Compound	Space group	Case	Method	Remark	Isotropic hf interaction constant a of ⁶⁹Ga [MHz]	Anisotropic part (A∥ − a_iso)/2 of the ⁶⁹Ga hyperfine interaction [MHz]
wurtzite GaN	P63mc	Cu on Ga's site, charge +1, spin 3/2, about C3v symmetry, nucleus: Ga with 4 N at 1.94 to 1.96 Å, 6.37 Å from the atom with the most spin, mean of 6 alike	PBEsol on HSE06 geometries	the isotropic part lacks core polarization	-2.40	0.38
β-Ga₂O₃	-	(Ti_Ga + V_Ga) complex, charge 0, spin 1, on the Ga site with 4 O at a mean 1.84 Å and the Ga site with 4 O at a mean 1.84 Å, about C2h symmetry, nucleus: Ga with 6 O at 1.92 to 2.08 Å, 1.98 Å from the atom with the most spin, mean of 4 alike	HSE	the isotropic part lacks core polarization	-42.7	-0.24